We ran rev-vdW-DF2 on the Cl adatom on O-precovered, Si-terminated CoSi2(111) (10.8 O/nm²) (simulation cell of 1.12 nm² in the surface plane) (remark: the surface itself rearranges; the layer rearranges into a lower form than its reference; the layer has a lower arrangement that the search missed; may include a further rebuilding of the surface) and found that its shortest Cl-Si distance (adsorbate Cl, surface Si) is 2.08 Å.